With MACE-MPA-0 (machine-learned potential), we obtain for a neutral Ta-on-W antisite defect (Ta<sub>W</sub>) (site 2 of 2) in Ti<sub>2</sub>TaW<sub>2</sub>N<sub>5</sub> (P3m1) (40-atom cell, from the pure elements) a formation energy of -1.51 eV.
With r2SCAN, we obtain for a neutral Sn-on-Te antisite (site 1 of 3) in ZrSnS2Te2 (Cm) (24-atom cell) a mean outward shift of the defect site's first shell of neighbours of 0.066 Å and a largest shift of a host atom of 0.847 Å.